Calculated properties

compound; space group; system; theory; remark; result
cubic yttrium(III) oxide; -; Hf-for-Y substitution (Hf_Y), Y site in a shell of 6 O, mean radius 2.28 Å, charge states 0 and -1 with net moments of 1 μB and 0 μB respectively, the 0 state being metastable; HSE06; -; "transition level above valence band (0/-1) 5.33 eV; transition level below conduction band (0/-1) 0.32 eV"
rutile magnesium difluoride; P4₂/mnm; Se-for-F substitution (Se_F); DD-RSH-CAM; "an unsure finite-size correction; a charge may not be stable; the carriers may be the host's own; the host's gap may be too wide; this method missed its lab check"; "transition level above valence band (+5/+4) 3.95 eV; transition level below conduction band (+5/+4) 10.27 eV"
wurtzite indium(III) nitride; -; Br-for-N substitution (Br_N); DD-RSH-CAM + a hydrogenic model with r2SCAN's band mass; "an unsure finite-size correction; this method missed its lab check"; "transition level above valence band (+2/+1) 0.66 eV; transition level below conduction band (+2/+1) 0.02 eV; transition level above valence band (+1/0) 0.68 eV; transition level below conduction band (+1/0) 0.00 eV"
wurtzite AlN; P63mc; C on N's site next to C on N's site, in its lowest form at each charge; r2SCAN; not checked against measurements; "transition level above valence band (0/-1) 1.24 eV; pressure coefficient of the transition level's height above the valence band (0/-1) 10 meV/GPa; pressure coefficient of the transition level's depth below the conduction band (0/-1) 33 meV/GPa"
A-lanthanum(III) oxide; -; Au-for-La substitution (Au_La); G₀W₀@r2SCAN + r2SCAN relaxation energies; "spin-orbit coupling matters here, and is left out; less sure for a partly filled d or f shell; r2SCAN misplaces the host's 4f levels; the carriers may be the host's own; a charge may not be stable; the host's gap may be too narrow; not converged with the cell's size; not checked against measurements"; "transition level above valence band (+4/+3) 0.41 eV; transition level above valence band (+3/+2) 0.35 eV; transition level above valence band (+2/0) 0.97 eV"
rutile germanium oxide; -; Ni-for-Ge substitution (Ni_Ge), spin magnetic moments of 1 and 2 μB in charge states -1 and -2, respectively; HSE06; -; "transition level above valence band (-1/-2) 2.20 eV; transition level below conduction band (-1/-2) 1.57 eV"
MgZn7Se8; F-43m; P on Mg's site, an ordered alloy; r2SCAN with HSE06 band edges; "an unsure finite-size correction; a charge may not be stable; the host's gap may be too narrow"; "transition level above valence band (+3/+2) 0.31 eV; transition level below conduction band (+3/+2) 2.19 eV"
Pb₂ZrTiO₆ (lead zirconate titanate 50/50); R3m; Ag-for-Pb substitution (Ag_Pb), substitutional site 3a, coordination number 9 with O ligands, mean bond length at the site 2.77 Å; r2SCAN with HSE06 band edges + a polaron self-interaction correction; "less sure for a partly filled d or f shell; a charge may not be stable; the host's gap is unsure; this method missed its lab check"; "transition level above valence band (+1/0) 0.71 eV; transition level below conduction band (+1/0) 3.17 eV; transition level above valence band (0/-1) 0.83 eV; transition level below conduction band (0/-1) 3.05 eV"
Ir_i in amorphous Y₂Si₂O₇; -; averaged over the lowest-energy site in each cell; r2SCAN+rVV10 on r2SCAN geometries; "not checked against measurements; a learned potential made the glass"; "transition level above valence band (+3/+2) 1.55 eV; transition level above valence band (+2/+1) 1.81 eV; transition level above valence band (+1/-1) 2.98 eV"
MgZn₃Se₄; P4̄3m; Pt-for-Mg substitution (Pt_Mg), atomically ordered alloy; G₀W₀@r2SCAN + r2SCAN relaxation energies; "spin-orbit coupling matters here, and is left out; less sure for a partly filled d or f shell; a charge may not be stable; the host's gap may be too narrow; not converged with the cell's size; not checked against measurements"; transition level above valence band (-1/-2) 2.66 eV
Si₂CN₄ (silicon carbodiimide nitride); Aea2; Nb-for-C substitution (Nb_C); r2SCAN with HSE06 band edges; "less sure for a partly filled d or f shell; the host's gap may be too narrow; this method missed its lab check"; "transition level above valence band (+2/+1) 0.60 eV; transition level below conduction band (+2/+1) 5.17 eV"
InAl₇N₈; Cm; Cd-for-Al substitution (Cd_Al), ordered-alloy cell, site 2a, N coordination number 4, mean interatomic distance to these N atoms 1.91 Å; HSE06; "the host's gap may be too narrow; not checked against measurements"; "transition level above valence band (+1/0) 0.16 eV; transition level below conduction band (+1/0) 4.38 eV"
vacancy–substitutional complex V_Te–Fe_Mo in a freestanding 2H-MoTe₂ sheet; -; -; r2SCAN+rVV10; such values missed their lab check; "transition level above valence band (+1/0) 0.03 eV; transition level below conduction band (+1/0) 1.14 eV; transition level relative to the vacuum level (+1/0) -5.04 eV; transition level above valence band (0/-1) 0.71 eV; transition level below conduction band (0/-1) 0.46 eV; transition level relative to the vacuum level (0/-1) -4.36 eV"
alpha-germanium; -; P–vacancy pair (E center) (V_Ge–P_Ge), spin magnetic moments of 1 and 0 μB in charge states 0 and -1, respectively; HISS; "the spin is unsure; this method missed its lab check"; "transition level above valence band (0/-1) 0.40 eV; transition level below conduction band (0/-1) 0.66 eV"
CaF₂ (calcium difluoride); Fm3̄m; Na-Na pair (Na_Ca–Na_Ca), lowest-energy configuration for each charge state; HSE06; "the spin is unsure; not checked against measurements"; "transition level above valence band (0/-1) 1.32 eV; pressure coefficient of the transition level's height above the valence band (0/-1) -3 meV/GPa; pressure coefficient of the transition level's depth below the conduction band (0/-1) 79 meV/GPa"
hafnon (hafnium orthosilicate); -; vanadium-for-Si substitution; DD-RSH-CAM; "less sure for a partly filled d or f shell; this method missed its lab check"; "transition level above valence band (+1/0) 3.58 eV; transition level below conduction band (+1/0) 5.32 eV; transition level above valence band (0/-1) 4.71 eV; transition level below conduction band (0/-1) 4.18 eV; transition level above valence band (-1/-2) 7.60 eV; transition level below conduction band (-1/-2) 1.29 eV"
an adatom of Ti on free-standing monolayer SnSe (puckered); -; -; HSE06; "the same atoms are lower as another defect; an unsure charge correction; a charge is only barely stable; such values missed their lab check"; "transition level above valence band (-1/-2) 1.58 eV; transition level below conduction band (-1/-2) 0.02 eV; transition level relative to the vacuum level (-1/-2) -3.19 eV"
Sn on W's site beside an adatom of H in free-standing monolayer 2H-WS2; -; -; dielectric-dependent range-separated hybrid r2SCAN; "the same atoms are lower as another defect; such values missed their lab check"; "transition level above valence band (+1/0) 0.67 eV; transition level below conduction band (+1/0) 2.26 eV; transition level relative to the vacuum level (+1/0) -5.77 eV; transition level above valence band (0/-1) 1.51 eV; transition level below conduction band (0/-1) 1.42 eV; transition level relative to the vacuum level (0/-1) -4.92 eV"
quartz (silicon dioxide); P3₂21; Zr-S pair (Zr_Si–S_O), spin magnetic moments of 1 and 0 μB in charge states -1 and -2, respectively; HSE06; it has rearranged away from the named sites; "transition level above valence band (-1/-2) 7.09 eV; transition level below conduction band (-1/-2) 0.74 eV"
zinc-blende gallium(III) arsenide; F4̄3m; H-vacancy pair (Hᵢ–V_As), spin magnetic moments of 1 and 0 μB in charge states +1 and 0, respectively; r2SCAN; "one charge is never the lowest (negative U); this method missed its lab check"; "transition level above valence band (+1/0) 0.12 eV; transition level below conduction band (+1/0) 0.84 eV"
Zr-for-S substitution in a freestanding 2H-phase MoS₂ monolayer; -; -; dielectric-dependent range-separated hybrid r2SCAN; such values missed their lab check; "transition level above valence band (+1/0) 0.64 eV; transition level below conduction band (+1/0) 2.11 eV; transition level relative to the vacuum level (+1/0) -6.02 eV; transition level above valence band (0/-1) 2.76 eV; transition level below conduction band (0/-1) -0.01 eV; transition level relative to the vacuum level (0/-1) -3.90 eV"
interstitial Fe in a-SiN:H with 20 at.% H; -; averaged over the lowest-energy site in each cell; PBEsol on r2SCAN geometries; "not checked against measurements; the glass is a bond-switching model; the guest binds to a flaw of the glass in some cells; this method may prefer other sites"; transition level above valence band (+1/0) 1.26 eV
Al_ads on the Se surface of free-standing monolayer 2H-MoSSe (Janus); -; -; rev-vdW-DF2; such values missed their lab check; "transition level above valence band (+1/0) 1.12 eV; transition level below conduction band (+1/0) 0.50 eV; transition level relative to the vacuum level (+1/0) -4.75 eV; transition level above valence band (0/-1) 1.86 eV; transition level below conduction band (0/-1) -0.25 eV; transition level relative to the vacuum level (0/-1) -4.00 eV"
substitutional N on the O site in amorphous In-Zn-O (In:Zn = 1:2); -; O site with Zn–O bonds of 2.00 and 2.09 Å and In–O bonds of 2.08 and 2.09 Å before substitution; HSE06; "a learned potential made the glass; not checked against measurements, and a related check on crystals missed; one site in one model; may include the glass's own relaxation; a lower form of another sort isn't counted"; transition level above valence band (+1/-1) 1.96 eV